Pt at the Σ19 (116)[1-10] symmetric tilt grain boundary in bcc Mo, Mo-site substitution at the site of greatest compression, GB area per solute 0.61 nm² | r²SCAN (remark: this method missed its lab check) | segregation energy from a substitutional site in bulk Mo (negative if bound) -1.37 eV